Formula & Space group & System & Method & Remark & Result \\
\hline
rhombohedral TiCoF$_6$ & No. 148 & at 600 K & r²SCAN+U & - & frequency at 50% cumulative lattice thermal conductivity for 100 nm grains 73 cm^-1; frequency at 90% cumulative lattice thermal conductivity for 100 nm grains 339 cm^-1 \\
MnInCr2O6 & P1 & - & r²SCAN+U and HSE06 & signs depend on the cell's orientation & d$_{31}$ 0.6 pC/N; d$_{32}$ 1.8 pC/N; d$_{33}$ -4.8 pC/N; d$_{34}$ -4.4 pC/N; d$_{35}$ 0.4 pC/N; d$_{36}$ 0.7 pC/N \\
orthorhombic PtZnMgO$_4$ & No. 74 & at 600 K & r²SCAN & - & third- to second-order force ratio F$_3$/F$_2$ in percent at classical thermal displacements 21; % of heat-carrying phonon scattering from 4ph processes 12; percentage of κ$_{lat}$ carried by phonon coherences 3 \\
Pb(N$_{3}$)Cl & P2$_{1}$/m, monoclinic & - & r²SCAN & - & Pb RMS displacement per axis at 0 K 0.043 angstrom; N RMS displacement per axis at 0 K 0.070 angstrom; Cl RMS displacement per axis at 0 K 0.060 angstrom \\
orthorhombic BaNaP$_3$O$_9$ & No. 19 & at 300 K & r²SCAN & - & lattice thermal conductivity along the a axis within a single 100 nm grain 0.72 W m-1 K-1; lattice thermal conductivity κ$_L$ of an individual 100 nm crystallite along the b axis 0.95 W m-1 K-1; single-grain lattice thermal conductivity κ$_l$ (c axis, 100 nm grain) 0.84 W m-1 K-1 \\
tetragonal InAuSe$_2$ & No. 121 & holes & r²SCAN with spin–orbit coupling & - & thermopower S with 1e+18 carriers/cm³ at 600 K 684 μV K⁻¹; thermopower S with 1e+19 carriers/cm³ at 600 K 486 μV K⁻¹; thermopower S with 1e+20 carriers/cm³ at 600 K 290 μV K⁻¹; thermopower S with 1e+21 carriers/cm³ at 600 K 111 μV K⁻¹ \\
rhombohedral TeSe$_2$ & No. 166 & holes & r²SCAN with spin–orbit coupling & The undoped crystal's own electrons and holes change the coefficient by 10 μV/K or more up to 10¹⁹ per cm³ at 300 K, up to 10²⁰ at 600 K and up to 10²⁰ at 900 K, and the second set's often at heavier doping and lower temperature too. Those values, of which some even have their sign reversed, hang on the gap, and on giving electrons and holes the same relaxation time. r2SCAN usually makes a gap too narrow. HSE06 gives these bands a gap of 0.32 eV & thermopower S with 1e+18 carriers/cm³ at 900 K -26 μV K⁻¹; thermopower S with 1e+19 carriers/cm³ at 900 K 12 μV K⁻¹; thermopower S with 1e+20 carriers/cm³ at 900 K 222 μV K⁻¹; thermopower S with 1e+21 carriers/cm³ at 900 K 126 μV K⁻¹ \\
monoclinic Sn$_2$TiCa$_2$O$_8$ & No. 12 & at 600 K & r²SCAN & - & lattice thermal conductivity κ$_L$ in the a direction 2.8 W m-1 K-1; b-direction phonon thermal conductivity k$_{ph}$ 4.3 W m-1 K-1; lattice thermal conductivity along [001] 3.8 W m-1 K-1 \\
monoclinic Al$_2$SrGeO$_6$ & No. 15 & at 300 K & r²SCAN & - & frequency at 50% cumulative lattice thermal conductivity for 100 nm grains 89 cm^-1; frequency at 90% cumulative lattice thermal conductivity for 100 nm grains 375 cm^-1 \\
rhombohedral TmCsS$_2$ & No. 166 & holes & r²SCAN with spin–orbit coupling & - & thermopower S with 1e+18 carriers/cm³ at 900 K 740 μV K⁻¹; thermopower S with 1e+19 carriers/cm³ at 900 K 542 μV K⁻¹; thermopower S with 1e+20 carriers/cm³ at 900 K 348 μV K⁻¹; thermopower S with 1e+21 carriers/cm³ at 900 K 182 μV K⁻¹ \\
rhombohedral ordered CdTe$_{0.2}$S$_{0.8}$ & No. 160 & - & r²SCAN+rVV10 & - & mean force-constant self-term for Cd 92 N/m; mean force-constant self-term for Te 127 N/m; mean force-constant self-term for S 118 N/m \\
monoclinic cesium persulfate & No. 14 & - & r²SCAN & - & strongest IR peak position 1253 cm^-1; integrated molar absorption coefficient of the strongest IR band 1102 km/mol; IR intensity summed over all modes 4332 km/mol; highest LO frequency of the IR-active modes 1324 cm^-1 \\